| Compound | Space group | Case | Theory | Remark | Result |
|---|---|---|---|---|---|
| interstitial H in amorphous In-Hf-Zn oxide (In:Hf:Zn = 3:1:2) | - | 145-atom sample no. 1 | HSE | a learned potential made the glass; not checked against measurements; the RPA puts such levels lower in energy | +1/-1 charge-state transition level measured downward from the CBM (each charge at its preferred site, non-hydride configurations excluded at -1) -0.46 eV; CTL (+1/-1) depth from the CBM, most stable site at each charge -0.07 eV |
| oxygen interstitial (O_i) in amorphous InGaZnO4 | - | at a site where it rests at charge 0 as a peroxide ion, with O bonded to Ga at 1.86 Å, and O bonded to Zn at 2.01 Å, In at 2.15 Å | DD-PBE0 | a learned potential made the glass; not checked against measurements, and a related check on crystals missed; a single hole may be bound too weakly; one site in one model; includes a lasting rearrangement of the glass; a lower form of another sort isn't counted | Ec − ε(−/2−) 2.14 eV; ε(−/2−) − Ev 1.37 eV |
| V_O in a-Ga-Zn-O (Ga:Zn = 1:5) | - | 150-atom sample no. 6 | HISS | a learned potential made the glass; not checked against measurements | CTL (+2/0) depth from the CBM, most stable site at each charge 0.05 eV |
| N on O's site in amorphous Ga-Zn oxide (Ga:Zn = 1:2) | - | at an O site originally bonded to Ga at 1.85 Å, Zn at 2.01 Å, Zn at 2.01 Å, Zn at 2.10 Å | r²SCAN | a learned potential made the glass; not checked against measurements, and a related check on crystals missed; a single hole may be bound too weakly; one site in one model; may include the glass's own relaxation | Ec − ε(+/0) 1.43 eV; Ec − ε(0/−) 1.19 eV; ε(+/0) − Ev 0.15 eV; ε(0/−) − Ev 0.39 eV |
| an O vacancy in amorphous In2O3 | - | 180-atom sample no. 6 | HISS | a learned potential made the glass; not checked against measurements | CTL (+2/0) depth from the CBM, most stable site at each charge -0.36 eV |
| H_i in a-In-Ti-O (In:Ti = 5:1) | - | 155-atom sample no. 5 | HSE | a learned potential made the glass; not checked against measurements; the RPA puts such levels lower in energy | +1/-1 charge-state transition level measured downward from the CBM (each charge at its preferred site, non-hydride configurations excluded at -1) -0.92 eV; CTL (+1/-1) depth from the CBM, most stable site at each charge -0.56 eV |
| interstitial H in amorphous In-Ge oxide (In:Ge = 5:1) | - | 155-atom sample no. 2 | r²SCAN | a learned potential made the glass; not checked against measurements; the RPA puts such levels lower in energy; corrected for the glass's own relaxation | +1/-1 charge-state transition level measured downward from the CBM (each charge at its preferred site, non-hydride configurations excluded at -1) -1.60 eV; CTL (+1/-1) depth from the CBM, most stable site at each charge -1.05 eV |
| O_i in a-In-Ga-O (In:Ga = 1:1) | - | at a site where it rests at charge 0 as a peroxide ion, with O bonded to Ga at 1.90 Å, In at 2.18 Å, In at 2.53 Å, and O bonded to In at 2.13 Å, In at 2.43 Å | HISS | a learned potential made the glass; not checked against measurements, and a related check on crystals missed; one site in one model | Ec − ε(0/2−) 1.47 eV |
| interstitial O in amorphous In-Ga-Zn-O with an In:Ga:Zn atomic ratio of 3:1:2 | - | at a site where it rests at charge 0 as a peroxide ion, with O bonded to Ga at 1.86 Å, In at 2.27 Å, and O bonded to Zn at 2.02 Å, In at 2.32 Å | DD-PBE0 | a learned potential made the glass; not checked against measurements, and a related check on crystals missed; a single hole may be bound too weakly; one site in one model | Ec − ε(0/−) 0.39 eV; Ec − ε(−/2−) 1.46 eV |
| freestanding monolayer h-BN with Ag substituted at the N site | - | - | r2SCAN+rVV10 | the conduction band edge is a weakly bound state; such values missed their lab check | Ec − ε(2+/+) 6.35 eV; Ec − ε(+/0) 4.19 eV; Ec − ε(0/−) 0.64 eV |
| one H atom captured in an O vacancy in a-InGaMgO_x (In:Ga:Mg = 1:1:1) | - | mean over sites | HSE06 (relaxed in HSE06) | a learned potential made the glass; not checked against measurements; the RPA puts such levels lower in energy; some of its traps are shallow in r2SCAN, and may ionise in a larger cell | Ec − ε(+/−) -0.24 eV; E_CBM − ε(+1/-1), with any energy-lowering hop made in each charge state -0.38 eV |
| interstitial O in amorphous In-Ga-Zn-O with an In:Ga:Zn atomic ratio of 4:1:1 | - | at a site where it rests at charge 0 as a peroxide ion, with O bonded to Ga at 1.94 Å, Zn at 2.11 Å, In at 2.47 Å, and O bonded to In at 2.25 Å, In at 2.29 Å | HISS | a learned potential made the glass; not checked against measurements, and a related check on crystals missed; a single hole may be bound too weakly; one site in one model | Ec − ε(0/−) 1.34 eV |
| N on O's site in amorphous In-Ga-Zn oxide (In:Ga:Zn = 1:1:4) | - | at an O site originally bonded to Ga at 1.83 Å, Zn at 1.98 Å, In at 2.05 Å | HSE | a learned potential made the glass; not checked against measurements, and a related check on crystals missed; a single hole may be bound too weakly; one site in one model; includes a lasting rearrangement of the glass | Ec − ε(+/0) 0.15 eV; ε(+/0) − Ev 2.12 eV |
| F on O's site in amorphous Ga-Zn oxide (Ga:Zn = 2:1) | - | at an O site originally bonded to Ga at 1.89 Å, Ga at 1.93 Å, Ga at 1.96 Å | HSE | a learned potential made the glass; not checked against measurements; one site in one model; one of its charges may have a lower form; includes a lasting rearrangement of the glass | Ec − ε(+/−) -0.05 eV |
| F_O in amorphous Ga-Zn oxide (Ga:Zn = 5:1) | - | at an O site originally bonded to Ga at 1.82 Å, Ga at 1.84 Å, Ga at 1.95 Å | DD-PBE0 | a learned potential made the glass; not checked against measurements; one site in one model; one of its charges may have a lower form; may include the glass's own relaxation; the ion has left its site, so it's more like an interstitial near a neutral vacancy; includes a lasting rearrangement of the glass | Ec − ε(+/−) 0.23 eV |
| orthorhombic Sb2Se3 | Pnma, #62 | Si_Sb center, on the 4c site with 5 Se neighbours at a mean 2.84 Å | DD-RSH-CAM | a lower state may be missing; this method missed its lab check | Ec − ε(+/−) 0.38 eV |
| oxygen vacancy in amorphous indium–aluminum–zinc oxide (In:Al:Zn atomic ratio 3:1:2) | - | mean over sites | r²SCAN | a learned potential made the glass; not checked against measurements; the RPA puts such levels lower in energy; some of its traps are shallow in r2SCAN, and may ionise in a larger cell | Ec − ε(2+/0) -0.46 eV; E_CBM − ε(+2/0), with any energy-lowering hop made in each charge state -0.62 eV; +2/0 thermodynamic charge-state transition level below the conduction band minimum, one site for both charges -0.25 eV |
| interstitial O in amorphous In-Ga-Zn oxide (In:Ga:Zn = 2:1:2) | - | at a site where it rests at charge 0 as a peroxide ion, with O bonded to Zn at 1.99 Å, Zn at 2.05 Å, and O bonded to Ga at 2.10 Å, In at 2.24 Å, Zn at 2.25 Å | DD-PBE0 | a learned potential made the glass; not checked against measurements, and a related check on crystals missed; a single hole may be bound too weakly; one site in one model | Ec − ε(−/2−) 1.93 eV; ε(−/2−) − Ev 1.14 eV |